First-principles data

tetragonal CuPN2 (space group No. 122) was studied in DD-RSH-CAM, where its theoretical widest DOS gap near the Fermi level EF equals 4.309 eV and its theoretical ε(lowest unoccupied) − ε(highest occupied) equals 4.309 eV.

Within DFT (PBEsol), neutral Zn_Pd (site 2 of 2) in tetragonal ZrPd6Zn (space group No. 123) (supercell size: 32 atoms) is found to have an average DOS within approximately ±0.4 eV of the Fermi level of 0.524 states/eV per atom.

Within HSE06 hybrid DFT, orthorhombic MgZr3N (space group No. 47) is found to have an average DOS within approximately ±0.4 eV of the Fermi level of 0.414 states/eV per atom.

The (010) surface of Cu2SiS2Se (space group Imm2) (22.0 Å film) was studied in mBEEF, where its valence band maximum below the vacuum level equals 4.84 eV.

Within DFT (PBEsol), the (010) facet of monoclinic Cd4ZnTe5 (space group No. 8) (slab thickness = 6.8 Å) is found to have a valence band maximum below the vacuum level of 5.24 eV.

Neutral H_i in monoclinic Ca2MnSbO6 (space group No. 12) (supercell size: 40 atoms) was studied in MS-PBEl (remark: not the ground state), where its net spin magnetization integrated over the cell equals 17 μB and its largest atomic spin magnetic moment equals 3.958 μB.

Within r²SCAN+D3(BJ), the (010) facet of orthorhombic LaTaN2O (space group No. 26) (slab thickness = 11.3 Å) is found to have a valence band maximum below the vacuum level of 5.10 eV.

The (100) surface of AlBP2 (space group Pmn21) (8.6 Å film) was studied in DFT (PBEsol), where its theoretical band gap equals 1.30 eV.

The (110) surface of MgPtAs (space group F-43m) (10.7 Å film) was studied in DFT (PBEsol), where its electron work function equals 4.31 eV.

tetragonal Zr8In4AlGa3 (space group No. 139) was studied in DFT (PBEsol), where its cell volume per atom equals 19.8 Å3/atom.

Sc_Ta (site 1 of 2) in trigonal Ta2TiSiC4 (space group No. 156) (1 of 8 replaced) was studied in HSE06 hybrid DFT, where its average DOS within approximately ±0.4 eV of the Fermi level equals 0.172 states/eV per atom.

Within RS-DDH, tetragonal SrHfO3 (space group I4/mcm) is found to have a theoretical widest DOS gap near the Fermi level EF of 6.267 eV and a theoretical ε(lowest unoccupied) − ε(highest occupied) of 6.267 eV. When SrHfO3 (cubic perovskite, Pm-3m) is measured, the band gap is 6.1 eV.

The (100) facet of orthorhombic Sr2Pd2Ga (space group No. 71) (slab thickness = 4.3 Å) was studied in rMGGAC, where its average DOS within approximately ±0.2 eV of the Fermi level equals 0.549 states/eV per atom.

Mn_W in cubic V6WGe (space group No. 200) (1 of 4 replaced) was studied in r²SCAN+rVV10, where its substitutional energy equals -0.28 eV.

The (11-20) facet of trigonal ZrTa3Al2C2 (space group No. 156) (slab thickness = 7.8 Å) was studied in r²SCAN+SOC, where its electron work function equals 3.48 eV.

tetragonal Hf3Si2 (space group No. 127) was studied in DFT (PBEsol), where its cell volume per atom equals 17.6 Å3/atom.

Within r2SCAN meta-GGA, Ba4Ag2N (space group P21/m) is found to have an average DOS within approximately ±0.4 eV of the Fermi level of 0.662 states/eV per atom.

Within SevenNet-l3i5 (machine-learned potential), neutral O_i in orthorhombic SrAl (space group No. 63) (32-atom simulation cell, Al-rich chemical potentials) is found to have a formation energy of -4.69 eV.

Au substituting for Ir (site 1 of 2) in TaIr (space group Pmma) (1 in 12) was studied in r²SCAN-L, where its average DOS within approximately ±0.4 eV of the Fermi level equals 0.750 states/eV per atom.

Within HSE06 hybrid DFT, monoclinic ZrSiGe (space group No. 6) is found to have a cell volume per atom of 17.3 Å3/atom.

The (0001) facet of hexagonal cadmium(II) oxide (CdO) (space group No. 194) (slab thickness = 11.8 Å) was studied in DFT (PBEsol), where its surface energy per unit area equals 0.56 J/m². As measured, CdO (Fm-3m) has a mean surface energy of 0.5 J/m² (rough surface enthalpy from heat of dissolution of powder, heat of solution calorimetry).

Within r2SCAN meta-GGA, tetragonal Nb2Ir6AlSi3 (space group No. 107) is found to have a cell volume per atom of 14.0 Å3/atom.

Neutral Ni_Pt (next to 2 Co, 10 Fe and 2 Ni) in orthorhombic Fe11Co2Pt2Ni (space group No. 25) (supercell size: 32 atoms) was studied in r2SCAN meta-GGA, where its greatest distance moved by any host atom equals 0.060 Å.

Al_Fe (site 1 of 2) in alpha-ferrous molybdate (space group No. 12) (1 of 4 replaced) was studied in DFT-LDA, where its average DOS within approximately ±0.4 eV of the Fermi level equals 0.345 states/eV per atom, its spin polarisation near the Fermi level equals -97.69 %, its net spin magnetization integrated over the cell equals 11 μB and its largest atomic spin magnetic moment equals 3.407 μB.

Within TM, hexagonal pentatitanium trisilicide is found to have an average DOS within approximately ±0.4 eV of the Fermi level of 0.691 states/eV per atom.

Within r²SCAN+rVV10, Fe_Ti in monoclinic MgLu2TiO6 (space group No. 14) (1 of 4 replaced) is found to have a theoretical widest DOS gap near the Fermi level EF of 1.355 eV and a theoretical ε(lowest unoccupied) − ε(highest occupied) of 0.872 eV.

Within DD-PBE0, tetragonal Li2HgSiSe4 (space group No. 121) is found to have a theoretical widest DOS gap near the Fermi level EF of 2.287 eV and a theoretical ε(lowest unoccupied) − ε(highest occupied) of 2.287 eV.

Neutral W_Te (site 3 of 4) in trigonal Nb2WSe2Te4 (space group No. 156) (supercell size: 36 atoms) was studied in r²SCAN+rVV10, where its average DOS within approximately ±0.4 eV of the Fermi level equals 0.452 states/eV per atom.

Within r2SCAN meta-GGA, monoclinic Li2MgZrS4 (space group No. 10) is found to have a Debye temperature ΘD from the average sound velocity of 447.9 K.

Within AM05, orthorhombic Ba3SrMg2S4Br4 (space group No. 38) is found to have a CBM effective mass of 0.57 m₀.

Within DFT (PBEsol), triclinic CuAgSiSe3 (space group No. 1) is found to have a Cu2SiSe3–Ag2SiSe3 mixing energy (Cm endmembers as reference) of -0.210 meV atom⁻¹.

monoclinic Sr2Pd2Bi3 (space group No. 12) was studied in WC, where its theoretical band gap equals 0.00 eV.